{"compound": "m-HfO₂ (1̄01) slab in vacuum (P21/c, 8 cation layers)", "system": "2-by-1 cell, both faces clean", "method": "one-shot HSE06 on r2SCAN+rVV10 orbitals and geometries", "remark": "not checked against measurements", "surface energy σ (mean of both faces) [J/m^2]": 1.47, "ΔE vs. bulk monoclinic (P21/c) [meV per cation]": 398.6}
{"compound": "gaseous HfCp2⁻", "system": "quartet, anion of: bis(cyclopentadienyl)hafnium", "method": "ωB97X-D3(BJ)", "remark": "more diffuse functions might bind the anion more", "shortest Hf–C bond length (central atom to ligand) [Å]": 2.435, "longest centre–ligand distance r_max(Hf–C) [Å]": 2.495, "cyclopentadienyl–hafnium–cyclopentadienyl angle [degrees]": 145}
{"compound": "lanthanum silicide LaSi₂", "space_group": "I4₁/amd", "system": "Siᵢ center", "method": "r2SCAN + defect scattering theory", "remark": "not checked against measurements", "isotropic average of the dilute-limit defect resistivity per at.% [μΩ cm per at.%]": 21.8, "specific residual resistivity along the a axis (dilute limit) [μΩ cm per at.%]": 20.5, "dilute-limit defect resistivity per at.% for current along c [μΩ cm per at.%]": 24.6}
{"compound": "the C11b MoSi2(110) / 7.1 B atoms per nm² / C11b MoSi2(110) junction", "system": "listed from the bottom up, close-packed rows parallel", "method": "r²SCAN", "remark": "an idealized interface; a lower structure may exist", "σ_Bader(B) [e/nm²]": -4.3}
{"compound": "an O vacancy near the interface of amorphous HfO2 on amorphous InGa3Zn2O8", "system": "2.0 Å into the amorphous HfO2 from interface 1, total charge +1, reaction: H in the O vacancy → the vacancy + H on a nearby anion", "method": "HSE06", "remark": "one path at one site in one model; may include a change elsewhere in the stack; the products have a lower arrangement; not checked against measurements", "backward barrier [eV]": 0.27, "EFS − EIS [eV]": 1.30}
{"compound": "wurtzite GaN", "system": "Ir_Ga center", "method": "r2SCAN with HSE06 band edges", "zero-phonon line energy E_ZPL for capture of an electron by the defect with charge +2 [eV]": 1.77, "dFC (electron capture, initial charge state +2) [eV]": 0.54, "average phonon energy for electron capture in charge state +2 [meV]": 73, "lower limit of the Huang-Rhys parameter for electron capture at q = +2": 7.4, "classical electron capture barrier ΔEb (initial charge +2) [eV]": 0.70, "full width at half maximum of the emission band at room temperature for electron capture at charge +2 [eV]": 0.50}
{"compound": "dissociation of adsorbed CH₃CH₂CHC into adsorbed CH₂CH₂CHC and H on Ru(0001)", "method": "rev-vdW-DF2", "C–H distance in the transition state, breaking bond [Å]": 1.58, "ν_imag of the transition state (magnitude, slab frozen) [cm^-1]": 986, "net Bader charge of the adsorbate at the transition state [e]": -0.64, "change in forward activation energy on including zero-point energy [eV]": -0.15}
{"compound": "monoclinic (P21/c) Hf0.5Zr0.5O2 with Ca on 6.25% of the cation sites and Nb on 12.5% of the cation sites", "system": "stress-free, one quasi-random Hf13Zr13Nb4Ca2O64 cell", "method": "LDA", "remark": "not checked against measurements", "mean high-frequency relative permittivity": 5.29}
{"compound": "amorphous indium gallium zinc oxide (In:Ga:Zn = 1:3:2 in atomic ratio) with interstitial hydrogen", "system": "168-atom model no. 7", "method": "HSE06", "remark": "a learned potential made the glass; not checked against measurements; the RPA puts such levels lower in energy", "depth of the (+1/-1) level below the conduction band edge with each charge state at its most stable site and only the hydride counted at -1 [eV]": -0.39, "Ec − E(+1/-1), lowest-energy site for each charge state [eV]": -0.15}
{"compound": "a-SiO₂ with 4.1 surface OH sites per nm²", "system": "band of the antisymmetric C-H stretch of CH3 bonded to N (4 modes per cell) at the reacting site after the step O-H* + O-Hf(NEtMe)3* → (O)2Hf(NEtMe)2* + HNEtMe (earlier: Hf(NEtMe)4 binds at O-H and loses NEtMe as HNEtMe), computational cell 1.5 nm² in area", "method": "r2SCAN+rVV10", "remark": "such values missed their lab check in r2SCAN+rVV10; one small patch, and a learned potential made the glass; the product may have lower forms", "harmonic frequency ω of the band's lowest-frequency mode [cm^-1]": 2993, "upper end of the band's harmonic frequency range [cm^-1]": 3048, "harmonic vibrational frequency for an electric field normal to the surface [cm^-1]": 3005, "harmonic frequency for in-plane polarization [cm^-1]": 3016}
{"compound": "amorphous indium zinc oxide with an atomic In:Zn ratio of 1:2", "system": "In atom (neighbours O at 2.08, 2.12, 2.18 and 2.27 Å; nearest metal Zn at 2.93 Å; 2.02 Å from the defect) with the most spin in its sphere at an O vacancy (charge +1; the missing O was bonded to 1 In and 2 Zn; nearest metals Zn at 1.9 Å, In at 2.0 Å, Zn at 2.9 Å, Zn at 3.3 Å and Zn at 3.4 Å)", "method": "HSE06 on r2SCAN geometries", "remark": "a learned potential made the glass; it may ionize in a larger cell; this form is never the stable one in HSE06", "s contribution to the local spin moment in the PAW sphere [electrons]": 0.099, "on-site p spin magnetisation within the PAW radius [electrons]": 0.048, "d spin density integrated over the atom's PAW sphere [electrons]": 0.013}
{"compound": "non-crystalline In–Ga–Zn oxide with [In]:[Ga]:[Zn] = 1:1:4", "system": "O atom (neighbours Ga at 1.84 Å (which has 3 O), Zn at 1.96 Å (4 O), Zn at 1.97 Å (4 O), Zn at 2.16 Å (4 O); 2.79 Å from the defect) at an O vacancy (charge +1; the missing O was bonded to 2 Ga and 2 Zn; nearest metals Ga at 1.8 Å, Ga at 1.9 Å, Zn at 2.5 Å, Zn at 2.7 Å and Zn at 3.3 Å)", "method": "LAK on r2SCAN geometries", "remark": "not checked against measurements; a learned potential made the glass; it may ionize in a larger cell; this form is never the stable one in HSE06", "¹⁷O a_iso [MHz]": -55.5, "principal value of A(¹⁷O) with the smallest magnitude [MHz]": -45.6, "principal ¹⁷O hyperfine coupling constant of intermediate magnitude [MHz]": -45.7, "oxygen-17 principal hyperfine parameter A of largest magnitude [MHz]": -75.3}